Calculated properties

crystal	space group	theory	non-SOC r2SCAN band gap [eV]
C9H13NO3S2	#31	DFT-r2SCAN	3.57